{"formula": "Cl substituting for Si at the coincidence interface of tetragonal WSi2(110) with N-terminated TiN(111)", "case": "most stable site, one solute atom per 0.71 nm², matched at 4:9 surface cells, rotated by 0.2°, TiN strained by 1.2% and 0.4%", "xc": "r2SCAN", "remark": "an idealized interface, with no sites tried inside the TiN", "r_min(Cl–W) measured from the solute [angstrom]": 2.55, "r_min(Cl–Si) measured from the solute [angstrom]": 2.57, "r_min(Cl–N) measured from the solute [angstrom]": 2.93, "Bader charge of the Cl solute [e]": -0.59, "Voronoi volume V_V of solute Cl [Å³]": 19.3}